{"formula": "HoIr", "sg": "#221", "xc": "vdW-DF3-opt2", "remark": "4f moments left out", "spin moment per Ir atom [Bohr magnetons]": 0.00}
{"formula": "Na2IrO3 (sodium iridate)", "sg": "#12", "xc": "BEEF-vdW", "spin moment per Ir atom [Bohr magnetons]": 0.47, "observed": "ordered moment = 0.22 μB (for Ir, zigzag order, neutron diffraction)"}